tetragonal BaMg₃₀FeO₃₂ [P4/mmm] by r²SCAN+U => Ba 5p electron count per atom (filled states) 5.6, band center ε_5p − E_VBM of occupied Ba states -10.97 eV, Fe 3d electron count per atom (filled states) 6.2, band center ε_3d − E_VBM of occupied Fe states -3.05 eV, O 2p electron count per atom (filled states) 5.5, band center ε_2p − E_VBM of occupied O states -3.94 eV
orthorhombic La₅Ni₆In₁₁ [Cmmm] by DFT-r2SCAN => In 5s electron count per atom (filled states) 1.1, In 5s-band center vs. EF (occupied states) -5.89 eV, In 5p electron count per atom (filled states) 2.1, In 5p-band center vs. EF (occupied states) -2.84 eV
tetragonal La₂Pt₃ZnSi₄ [P4̄m2] by DFT-r2SCAN => ε′(633 nm) 3.5, ε2 at 633 nm 12
Fe2GaCl8 [Cm] by r²SCAN+U+rVV10 => average volume per atom 25.4 Å3/atom
orthorhombic ordered HfGa₁.₅Al₁.₅ [Pmmm] by DFT-r2SCAN => wavelength of the dip in R(λ) 520 nm, reflectance at the dip minimum 48 %
monoclinic KIn₂WF₈ [C2/m] by r²SCAN+U => largest sphere-integrated spin magnetic moment 0.92 μ_B
hexagonal NiCu₁₅ [P6̄m2] by DFT-r2SCAN => CIELAB lightness L* 85, a* value 1, CIELAB b* 5, metric chroma C*ab 5
monoclinic C₁₅H₉NO₃ [P2₁] by DFT-HSE06 => theoretical direct gap Eg^dir 2.68 eV, theoretical fundamental gap including spin–orbit effects 2.68 eV